First-principles data

[r²SCAN] monoclinic Tl2CaMn2Te4 [C2/m, #12]: mean bond length between the Tl site and its 14 nearest neighbours = 3.934 Å